Computed values

Within SCAN+rVV10, a thin (100)-oriented layer of ordered Cd0.6Zn0.4S (slab thickness ca. 8 Å, Miller indices {110} referred to the underlying cubic lattice) is found to have an ionization energy of 6.3 eV.

Within DFT (LDA), an AlB2PAs2(100) slab (#44) (7.0 Å thick) is found to have an ionization energy of 5.5 eV.